[DFT-HSE06] hexagonal AuCu₅ intermetallic in P-62m, No. 189, neutral copper vacancy (V(Cu)) (next to 3 Au and 9 Cu), calculated in a cell of 36 atoms: density of states within about 0.4 eV of the Fermi energy = 0.229 states/eV per atom
[HISS] trigonal cobalt nickel germanide CoNi₆Ge₄ in P3m1, No. 156, neutral germanium self-interstitial (Geᵢ), calculated in a cell of 33 atoms (remark: doubtful: the average over energy may be far from the value at the Fermi level itself, and can even change the other way): density of states within about 0.4 eV of the Fermi energy = 0.314 states/eV per atom
[DFT-r2SCAN] orthorhombic Ti₃NbRu₃Co intermetallic in Amm2, No. 38: density of states within about 0.4 eV of the Fermi energy = 0.454 states/eV per atom, spin polarization ratio near the Fermi energy = 32.47 %, maximum spin magnetic moment on a single atom = 1.624 μ_B
[DFT-PBEsol] orthorhombic Ga₃AlNAs₃ in Pmm2, No. 25, titanium dopant on a gallium site (Ti(Ga)) (site 3 of 3), substitution level 1/12: density of states within about 0.4 eV of the Fermi energy = 0.065 states/eV per atom, spin polarization ratio near the Fermi energy = 30.22 %, total spin magnetic moment of the cell = 0.944 μ_B, maximum spin magnetic moment on a single atom = 0.490 μ_B
[DFT-HSE06] tetragonal yttrium bismuth oxide Y₂BiO₂ in I4/mmm, No. 139, hafnium dopant on an yttrium site (Hf(Y)), substitution level 1/10: density of states within about 0.4 eV of the Fermi energy = 0.107 states/eV per atom
[DFT (LDA)] trigonal zirconium titanium molybdenum nitride Zr₂TiMo₃N₆ in P312, No. 149, phosphorus dopant on a nitrogen site (P(N)), substitution level 1/18 (remark: doubtful: the cells may differ in a second way, such as a distortion that only some of them made, so their differences needn't come from the stated change): density of states within about 0.4 eV of the Fermi energy = 0.333 states/eV per atom
[DFT-r2SCAN] tetragonal La₂PdZnAs₂O₂ in P-4m2, No. 115, neutral lanthanum vacancy (V(La)), calculated in a cell of 32 atoms: density of states within about 0.4 eV of the Fermi energy = 0.356 states/eV per atom
[DFT (LDA)] rhombohedral tantalum rhodium carbide Ta₂RhC in R-3m, No. 166: density of states within about 0.4 eV of the Fermi energy = 0.560 states/eV per atom
[DFT (LDA)] tetragonal calcium iridium aluminum silicide CaIrAl₄Si₂ in P4/mmm, No. 123: density of states within about 0.4 eV of the Fermi energy = 0.222 states/eV per atom
[DFT-PBEsol] tetragonal ScPdIn₅ intermetallic in P4/mmm, No. 123, hafnium dopant on a scandium site (Hf(Sc)), substitution level 1/4: density of states within about 0.4 eV of the Fermi energy = 0.414 states/eV per atom
[DFT-PBEsol] tetragonal Ti₂NbMo₅ intermetallic in I4/mmm, No. 139: density of states within about 0.4 eV of the Fermi energy = 0.969 states/eV per atom
[r²SCAN+SOC] A15 Nb₃Pb in Pm-3n, No. 223: density of states within about 0.4 eV of the Fermi energy = 1.094 states/eV per atom
[MS-B86bl] Nb3Ru7Ir2 in P-4m2: density of states within about 0.4 eV of the Fermi energy = 0.954 states/eV per atom
[DFT-HSE06] tetragonal LaCu₂GaSn intermetallic in P4/nmm, No. 129: density of states within about 0.4 eV of the Fermi energy = 0.356 states/eV per atom
[DFT-HSE06] tetragonal ScPt₉Sn₂ intermetallic in P4/mmm, No. 123: density of states within about 0.4 eV of the Fermi energy = 0.391 states/eV per atom
[DFT-r2SCAN] L12 Fe₃Ga: density of states within about 0.4 eV of the Fermi energy = 0.414 states/eV per atom, spin polarization ratio near the Fermi energy = -46.72 %, maximum spin magnetic moment on a single atom = 2.519 μ_B; vs lab value: Fe3Ga (Fm-3m): ordered moment = 2.18 μB (for Fe, 298 K, site D)
[DFT-r2SCAN] tetragonal strontium rhodium tin antimonide Sr₂Rh₄Sn₃Sb in P-4m2, No. 115, neutral tin vacancy (V(Sn)) (4-fold site), calculated in a cell of 30 atoms: density of states within about 0.4 eV of the Fermi energy = 0.559 states/eV per atom
[DFT (LDA)] tetragonal YCoAl₅ intermetallic in P4/mmm, No. 123, germanium dopant on an aluminum site (Ge(Al)) (12-fold site), substitution level 1/20 (remark: doubtful: the k-mesh, or the interpolation on it, may be too coarse): density of states within about 0.4 eV of the Fermi energy = 0.343 states/eV per atom
[rev-vdW-DF2] AlB2-type YB₂, bismuth dopant on an yttrium site (Bi(Y)), substitution level 1/8: density of states within about 0.4 eV of the Fermi energy = 0.305 states/eV per atom
[DFT-HSE06] rhombohedral hafnium titanium nitride Hf₆TiN₇ in R-3, No. 148, neutral nitrogen self-interstitial (Nᵢ), calculated in a cell of 28 atoms: density of states within about 0.4 eV of the Fermi energy = 0.227 states/eV per atom
[DFT-PBEsol] CsCl-type ScRu, manganese dopant on a scandium site (Mn(Sc)), substitution level 1/16: density of states within about 0.4 eV of the Fermi energy = 0.894 states/eV per atom, spin polarization ratio near the Fermi energy = 2.72 %, total spin magnetic moment of the cell = 2.631 μ_B, maximum spin magnetic moment on a single atom = 2.633 μ_B
[r²SCAN+SOC] Ta2WAl in P4/mmm: density of states within about 0.4 eV of the Fermi energy = 0.506 states/eV per atom
[r²SCAN+rVV10] tetragonal TiCo₂Pt intermetallic in P4/mmm, No. 123: density of states within about 0.4 eV of the Fermi energy = 0.764 states/eV per atom
[DFT-HSE06] monoclinic Hf₅AlSn₂ intermetallic in C2/c, No. 15, neutral aluminum vacancy (V(Al)), calculated in a cell of 32 atoms: density of states within about 0.4 eV of the Fermi energy = 0.697 states/eV per atom